| Compound | Space group | System | Theory | Remark | Result | measured |
|---|---|---|---|---|---|---|
| monoclinic B3N4Sc | #8 | - | r2SCAN meta-GGA | - | average electron effective mass 1.12 m_0 | - |
| cubic BaO6SrTi2 | #225 | - | PET-OMat-S+D3(BJ) (machine-learned potential) | - | mean atomic volume 12 Å3/atom | - |
| trigonal CoNi2Sn6 | #164 | - | SevenNet-0 (machine-learned potential) | - | softest optical mode frequency at q = 0 (negative if unstable) 47.58 cm^-1 | - |
| SnZrTi2O8 | Pmm2 | at 6 GPa | PW91 | - | calculated band gap 2.3 eV | - |
| rhombohedral Ge4SiSn5 | #160 | - | SevenNet-l3i5 (machine-learned potential) | - | mean atomic volume 29 Å3/atom | - |
| tetragonal AlCuTi2 | #123 | - | DFT (PBEsol) | - | enthalpy of formation -0.2 eV atom⁻¹ | - |
| tetragonal CuGa2Pt | #123 | - | PET-OMat-S (machine-learned potential) | - | mean atomic volume 15 Å3/atom | - |
| monoclinic Si5Sn | #11 | -2% biaxial strain in the (001) plane | PET-MAD-S 1.6 (machine-learned potential) | - | mean atomic volume 22 Å3/atom | - |
| tetragonal InN4Sc3 | #123 | +2% uniaxial strain along [100], other dimensions held | DFT (PBEsol) | - | softest optical mode frequency at q = 0 (negative if unstable) 115.9 cm^-1 | - |
| cubic CCa3Se | #221 | on the lattice of Ca3CTe | DFT (PBEsol) | without LO-TO splitting | highest Γ-point phonon frequency 362 cm^-1 | - |
| tetragonal Li6O4Zn | #137 | +1.5% biaxial strain in the (001) plane | PET-OMAD-S (machine-learned potential) | without LO-TO splitting | highest Γ-point phonon frequency 676 cm^-1 | - |
| SnPbSSe | P3m1 | - | rev-vdW-DF2 | - | mean atomic volume 33 Å3/atom | - |
| triclinic Ge3N4O2Si | #1 | +1.6% uniaxial strain along [010] | GW (G0W0@PBEsol) | - | calculated band gap 4.9 eV | - |
| orthorhombic CoMn2Ni5 | #47 | - | revPBE | - | average DOS within approximately ±0.2 eV of the Fermi level 1.097 states/eV per atom; spin polarization near the Fermi level 16.00 %; highest spin magnetic moment among all atomic sites 2.863 μB | - |
| cubic FeLaO6PbTi | #216 | - | MACE-MPA-0 (machine-learned potential) | - | softest optical mode frequency at q = 0 (negative if unstable) -188.5 cm^-1 | - |
| A-type Lu2O3 | - | - | DFT (PBEsol) | - | static dielectric constant ε0 20 | Lu2O3 (cubic, Ia-3): static permittivity 12.5 (bulk value) |
| orthorhombic CaCeCuO4 | #39 | -1% biaxial strain in the (001) plane | DFT-LDA | - | average DOS within approximately ±0.4 eV of the Fermi level 0.370 states/eV per atom; E(ε) − E(0) 1.939 meV/atom; average in-plane stress (tensile positive) -2.376 GPa | - |
| hexagonal MgTe4Y2 | #187 | +2% biaxial strain in the (0001) plane, other dimensions held | DFT (PBE) | without LO-TO splitting | highest Γ-point phonon frequency 242 cm^-1 | - |
| double perovskite AgCs2F6In | - | +3% uniaxial strain along [001] | r2SCAN meta-GGA | - | average electron effective mass 0.45 m_0 | - |
| trigonal C4Si3Ti | #156 | - | RPBE+SOC | - | average electron effective mass 0.99 m_0 | - |
| SnPtTe4 | P-3m1 | - | r2SCAN+rVV10 | - | softest optical mode frequency at q = 0 (negative if unstable) 29.15 cm^-1 | - |
| AlB3N4 | Pmm2 | at 1.5 GPa | PBE+D3(BJ) | - | a-axis lattice constant 2.633 Å; lattice parameter b 6.376 Å; c-axis lattice parameter 4.698 Å; ρ 2.430 g/cm³; average nearest-neighbor distance ⟨dNN⟩ 1.497 Å; shortest center-to-vertex distance in the B coordination polyhedron 1.364 Å | - |
| In3Ga2AlP6 | Cm | - | PET-MAD-S 1.6 (machine-learned potential) | - | enthalpy of formation -0.5 eV atom⁻¹ | - |
| Mn5FeSi2 | Amm2 | - | SevenNet-0 (machine-learned potential) | doubtful: it relaxed to a cell whose proportions differ from the given one's by over 8% | enthalpy of formation -0.3 eV atom⁻¹ | - |